{"formula": "tetragonal Ti3Ta2NbRu6", "sg": "P4mm", "case": "molybdenum atom occupying a tantalum lattice site (site 2 of 2), 1 out of 4", "xc": "hybrid DFT (HSE06)", "average DOS within approximately ±0.4 eV of the Fermi level [states/eV per atom]": 0.550}
{"formula": "cubic Sc2FePt", "sg": "Fm-3m", "xc": "DFT (LDA)", "average DOS within approximately ±0.4 eV of the Fermi level [states/eV per atom]": 0.525}
{"formula": "orthorhombic Mo5B2P", "sg": "Fmmm", "xc": "DFT (PBEsol)", "average DOS within approximately ±0.4 eV of the Fermi level [states/eV per atom]": 0.640}
{"formula": "Ti2W5C3N4", "sg": "P3m1", "xc": "hybrid DFT (HSE06)", "average DOS within approximately ±0.4 eV of the Fermi level [states/eV per atom]": 0.272}
{"formula": "Ni7PtCu", "sg": "Fmm2", "xc": "DFT (PBEsol)", "average DOS within approximately ±0.4 eV of the Fermi level [states/eV per atom]": 1.455, "spin polarization P close to the Fermi level [%]": -61.36, "max. atomic spin moment m_s [Bohr magnetons]": 0.656, "energy relative to the composition-weighted average of Ni8Cu and Pt8Cu in their I4/mmm forms [meV/atom]": -17.60}
{"formula": "tetragonal LaGa2Al2", "sg": "I4/mmm", "xc": "PBEsol+D3", "average DOS within approximately ±0.4 eV of the Fermi level [states/eV per atom]": 0.412}
{"formula": "tetragonal La5Ag2Sb", "sg": "I4/mcm", "xc": "r2SCAN+D3(BJ)+SOC", "average DOS within approximately ±0.4 eV of the Fermi level [states/eV per atom]": 1.189}
{"formula": "tetragonal Ti2ZrRh3", "sg": "P4/mmm", "xc": "DFT (r2SCAN)", "average DOS within approximately ±0.4 eV of the Fermi level [states/eV per atom]": 0.851}
{"formula": "V2GaC MAX phase", "case": "iridium atom occupying a gallium lattice site, 1 out of 8", "xc": "vdW-DF", "average DOS within approximately ±0.4 eV of the Fermi level [states/eV per atom]": 0.580}
{"formula": "Zr6PtGe2", "sg": "P31m", "xc": "DFT (r2SCAN)", "average DOS within approximately ±0.4 eV of the Fermi level [states/eV per atom]": 0.925}
{"formula": "monoclinic WMoSTe3", "sg": "Pm", "xc": "optB86b-vdW", "average DOS within approximately ±0.4 eV of the Fermi level [states/eV per atom]": 0.333}
{"formula": "tetragonal Nb3Si2", "sg": "P4/mbm", "case": "titanium atom occupying a niobium lattice site (6-fold site), 1 out of 18", "xc": "DFT (r2SCAN)", "average DOS within approximately ±0.4 eV of the Fermi level [states/eV per atom]": 0.532}
{"formula": "tetragonal ScNbPd14", "sg": "P4/mmm", "case": "neutral palladium vacancy (site 4 of 5), 32-atom supercell", "xc": "DFT (r2SCAN)", "average DOS within approximately ±0.4 eV of the Fermi level [states/eV per atom]": 0.886}
{"formula": "rhombohedral Y2Hf3Zn2", "sg": "R3m", "case": "cadmium atom occupying a zinc lattice site (next to 4 Hf, 4 Y and 3 Zn), 1 out of 8", "xc": "DFT (r2SCAN)", "average DOS within approximately ±0.4 eV of the Fermi level [states/eV per atom]": 0.659}
{"formula": "triclinic HfZrNb2N4", "sg": "P-1", "xc": "DFT (r2SCAN)", "average DOS within approximately ±0.4 eV of the Fermi level [states/eV per atom]": 0.254}
{"formula": "tetragonal CoSn2", "sg": "I4/mcm", "case": "arsenic atom occupying a cobalt lattice site, 1 out of 8", "xc": "hybrid DFT (HSE06)", "average DOS within approximately ±0.4 eV of the Fermi level [states/eV per atom]": 0.412}
{"formula": "orthorhombic TaW5Mo6", "sg": "Immm", "xc": "hybrid DFT (HSE06)", "average DOS within approximately ±0.4 eV of the Fermi level [states/eV per atom]": 0.366}
{"formula": "trigonal Ti6AlPb", "sg": "P-3m1", "xc": "DFT (PBEsol)", "average DOS within approximately ±0.4 eV of the Fermi level [states/eV per atom]": 1.129, "maximum phonon frequency at Γ (simulation cell) [1/cm]": 300.6}
{"formula": "orthorhombic NaSrTa2O6", "sg": "Cmmm", "case": "neutral tantalum vacancy, 30-atom supercell", "xc": "DFT (PBEsol)", "average DOS within approximately ±0.4 eV of the Fermi level [states/eV per atom]": 0.625}
{"formula": "Ag8Zn2Ga", "sg": "C2/m", "xc": "r2SCAN+SOC", "average DOS within approximately ±0.4 eV of the Fermi level [states/eV per atom]": 0.262}
{"formula": "cubic Pd2AgZn", "sg": "Fm-3m", "case": "platinum atom occupying a palladium lattice site, 1 out of 16", "xc": "DFT (PBEsol)", "average DOS within approximately ±0.4 eV of the Fermi level [states/eV per atom]": 0.230}
{"formula": "rhombohedral Ca4Mg3", "sg": "R-3", "case": "neutral antisite calcium on the magnesium sublattice, 28-atom supercell", "xc": "DFT (r2SCAN)", "average DOS within approximately ±0.4 eV of the Fermi level [states/eV per atom]": 0.860}
{"formula": "hexagonal Zr2Ge", "sg": "P-62m", "xc": "r2SCAN+rVV10", "average DOS within approximately ±0.4 eV of the Fermi level [states/eV per atom]": 0.630}
{"formula": "tetragonal Ca3ScAu4", "sg": "P4/mmm", "case": "gallium atom occupying a gold lattice site (14-fold site), 1 out of 16", "xc": "SG4", "remark": "doubtful", "average DOS within approximately ±0.4 eV of the Fermi level [states/eV per atom]": 0.580}
{"formula": "NbMo4", "sg": "I4/m", "case": "Ta substituting for Nb, 1 in 5", "xc": "DFT (PBEsol)", "average DOS within approximately ±0.4 eV of the Fermi level [states/eV per atom]": 0.543}
{"formula": "monoclinic MoWVSnS8", "sg": "Cm", "xc": "r2SCAN+D3(BJ)", "average DOS within approximately ±0.4 eV of the Fermi level [states/eV per atom]": 0.209, "spin polarization P close to the Fermi level [%]": 34.53, "max. atomic spin moment m_s [Bohr magnetons]": 1.234, "energy relative to the composition-weighted average of W2VSnS8 and Mo2VSnS8 in their Imm2 forms [meV/atom]": -1.498}
{"formula": "tetragonal Au2Cu", "sg": "I4/mmm", "case": "gallium atom occupying a gold lattice site, 1 out of 18", "xc": "HSEsol", "average DOS within approximately ±0.4 eV of the Fermi level [states/eV per atom]": 0.244}
{"formula": "cubic NbWMo2", "sg": "Fm-3m", "xc": "r2SCAN+SOC", "average DOS within approximately ±0.4 eV of the Fermi level [states/eV per atom]": 0.463}
{"formula": "tetragonal LaAgSb2", "sg": "P4/nmm", "case": "neutral antimony vacancy (4-fold site), 32-atom supercell", "xc": "rev-vdW-DF2", "remark": "doubtful", "average DOS within approximately ±0.4 eV of the Fermi level [states/eV per atom]": 0.248}
{"formula": "orthorhombic HfWSi", "sg": "Pnma", "case": "rhenium atom occupying a tungsten lattice site, 1 out of 8", "xc": "DFT (r2SCAN)", "average DOS within approximately ±0.4 eV of the Fermi level [states/eV per atom]": 0.415}
{"formula": "orthorhombic Cu3SbS4", "sg": "Pmn21", "case": "bismuth atom occupying a copper lattice site (site 1 of 2), 1 out of 12", "xc": "GAM", "average DOS within approximately ±0.4 eV of the Fermi level [states/eV per atom]": 0.260}
{"formula": "NbMoCuAl3", "sg": "P63mc", "xc": "DFT (LDA)", "average DOS within approximately ±0.4 eV of the Fermi level [states/eV per atom]": 0.380}